Computed values

Formula  Space group  Theory  Absolute value of eQV_zz/h at the indium nucleus [MHz]  In NQR frequency ν_NQR (highest line) [MHz]
EuInCl3 (europium indium chloride)  Cmcm  r²SCAN+rVV10  30.1  4.95